Calculated properties

Compound	Space group	System	Method	Remark	Result
Mg3O4Zn	Pmmm	+1% (100) biaxial strain	rigid-ion Morse (force field)	-	energy difference ΔE with respect to the unstrained lattice 2.009 meV per atom; average in-plane normal stress (+ tensile, − compressive) 3.379 GPa
Co2Ni3Pt2	C2/m	uniaxial strain ∥ [010]: +1.6%	PET-OMat-S (machine-learned potential)	-	energy difference ΔE with respect to the unstrained lattice 1.404 meV per atom; stress along the uniaxial loading direction (positive for tension) 2.295 GPa
Mn2FePtNi8	Cm	-0.8% biaxial strain in the (100) plane	PET-OMat-S (machine-learned potential)	-	energy difference ΔE with respect to the unstrained lattice 1.709 meV per atom; average in-plane normal stress (+ tensile, − compressive) -2.937 GPa
In2Te	Fmm2	sheared by +5.4% between the [100] and [010] axes	PET-MAD-S 1.6 (machine-learned potential)	-	energy difference ΔE with respect to the unstrained lattice 6.560 meV per atom; tangential stress 1.157 GPa
Pt7Ni	Fm-3m	-3% uniaxial strain along [111], other dimensions held	HSE06 hybrid DFT	doubtful: the cells may be in different spin or electronic states, so their differences needn't come from the stated change	energy difference ΔE with respect to the unstrained lattice -57.52 meV per atom; stress along the uniaxial loading direction (positive for tension) -15.64 GPa
NiAgGa4	P4/mmm	-2% uniaxial strain along [001]	DFT (PBEsol)	doubtful	energy difference ΔE with respect to the unstrained lattice 0.919 meV per atom
L12 CrPt3	Pm-3m	-3% (110) biaxial strain	CHGNet 0.3.0 (machine-learned potential)	-	energy difference ΔE with respect to the unstrained lattice 14.66 meV per atom; average in-plane normal stress (+ tensile, − compressive) -5.593 GPa
Te2O3F2	P-1	+3.6% uniaxial strain along [100]	PET-OMAD-S+D3(BJ) (machine-learned potential)	-	energy difference ΔE with respect to the unstrained lattice 2.135 meV per atom; stress along the uniaxial loading direction (positive for tension) 1.367 GPa